DFT results

When bis(tert-butylimido)bis(dimethylamido)molybdenum adsorbed on a full inhibitor layer of bis(dimethylamino)dimethylsilane (bound by SiMe2(NMe2)2 + H* → SiC4H12N* + C2H7N; 2.1 per nm²) on amorphous SiO2 with 4.1 OH per nm² (1.45 nm² cell) is calculated with HSE06-D3(BJ)//r2SCAN+rVV10 (remark: not checked against measurements; one patch of a glass that a learned potential made; the slab has a lower form), the molecular adsorption energy (negative if bound) is -0.87 eV.

We ran r2SCAN+rVV10 on tricarbonyl(2,3-dimethylbutadiene)ruthenium adsorbed on a full inhibitor layer of acetic acid (bound by AcOH + NH2* → C2H3O2* + NH3; 4.3 per nm²) on a-Si₃N₄ with an areal density of 4.3 per nm² for NH₂ and 4.3 per nm² for NH (lateral cell area: 1.16 nm²) (remark: not checked against measurements; one patch of a glass that a learned potential made; the slab has a lower form) and found that its molecular adsorption energy (negative if bound) is -0.73 eV.